CaIr4Zn8 (space group #139) | DFT-r2SCAN | permittivity at 633 nm (ε1) -3.9 | permittivity at 633 nm (ε2) 7.7
La4O3N (space group Pm-3m) | DFT-r2SCAN | permittivity at 633 nm (ε1) -3.6 | permittivity at 633 nm (ε2) 1.5
CoRhAs (space group Pnma) | DFT-r2SCAN | permittivity at 633 nm (ε1) 5.2 | permittivity at 633 nm (ε2) 20
NiRhSn2 (space group #164) | DFT-r2SCAN | permittivity at 633 nm (ε1) -7.1 | permittivity at 633 nm (ε2) 10
LaNiPtSn2 (space group #129) | DFT-r2SCAN | permittivity at 633 nm (ε1) -4.3 | permittivity at 633 nm (ε2) 15
RhInSn2 (space group #63) | DFT-r2SCAN | permittivity at 633 nm (ε1) -1.2 | permittivity at 633 nm (ε2) 29
Ir3Ge7-type Mo3Sb7 | DFT-r2SCAN | permittivity at 633 nm (ε1) 29 | permittivity at 633 nm (ε2) 18
Mg3GaN (space group #221) | DFT-r2SCAN | permittivity at 633 nm (ε1) -12 | permittivity at 633 nm (ε2) 5.8
Ba2Pt8Ge (space group #38) | DFT-r2SCAN | permittivity at 633 nm (ε1) -3.7 | permittivity at 633 nm (ε2) 23
LaPdAs (space group #194) | DFT-r2SCAN | permittivity at 633 nm (ε1) 7.7 | permittivity at 633 nm (ε2) 23
Y3RuB7 (space group #63) | DFT-r2SCAN | permittivity at 633 nm (ε1) 9.9 | permittivity at 633 nm (ε2) 12
HfPt9In2 (space group P4/mmm) | DFT-r2SCAN | permittivity at 633 nm (ε1) 9.7 | permittivity at 633 nm (ε2) 42